Computed values

compound; system; method; remark; photoluminescence linewidth at 0 K for recombination of a conduction-band electron with the defect in charge state +2 [eV]; 0 K emission peak width (FWHM) for capture of a VBM hole by the +1 charge state [eV]
gallium nitride; interstitial rhodium (Rh_{i}), total spin moment of 1 μB in the +2 charge state and 2 μB in the +1 charge state; HSE06; such values missed their lab check; 0.43; 0.38